Simulation summary

Compound; Space group; Method; Electron effective mass [m_e]
RbSn2VBr8; P-1; r²SCAN+U+rVV10; 9.10